First-principles data

## NiCo6Ge [P-6m2], +1.5% biaxial strain in the (0001) plane, other dimensions held
HSE results
net spin moment: 1.5 Bohr magnetons per atom

## USb₂ [Pnma, No. 62]
PBEsol+SOC results
net spin moment: 0.6 Bohr magnetons per atom

## AlVO₃ [C2/m, No. 12], parallel magnetic moments
r²SCAN results
net spin moment: 0.4 Bohr magnetons per atom

## Mo₃Fe [Pm3̄n, No. 223]
BEEF-vdW results
net spin moment: 0.6 Bohr magnetons per atom

## V₅CrFe₄ [P4/mmm, No. 123]
GGA-PBEsol results
net spin moment: 0.2 Bohr magnetons per atom

## Rb₃ErV₂O₈ [P3̄m1, No. 164], +2.4% biaxial (112̄0) strain at constant perpendicular cell length
TM results
remark: not the ground state
net spin moment: 0.2 Bohr magnetons per atom

## MnFe₂Si₃ [Cmmm, No. 65]
r²SCAN results
net spin moment: 0.8 Bohr magnetons per atom

## Ca₂CuF₈ [C2/m, No. 12], under biaxial strain of +3% in the (010) plane
HSE results
net spin moment: 0.1 Bohr magnetons per atom

## Lu₃FeO₆ [Cmc2₁, No. 36]
HSE results
net spin moment: 0.5 Bohr magnetons per atom

## HMnOCl [Cmc21]
GGA-PBEsol results
net spin moment: 0.0 Bohr magnetons per atom

## Ir2NbVO8 [Pmmm]
HSE results
net spin moment: 0.0 Bohr magnetons per atom

## ScPtCo₂ [P4/mmm, No. 123]
r²SCAN results
net spin moment: 0.7 Bohr magnetons per atom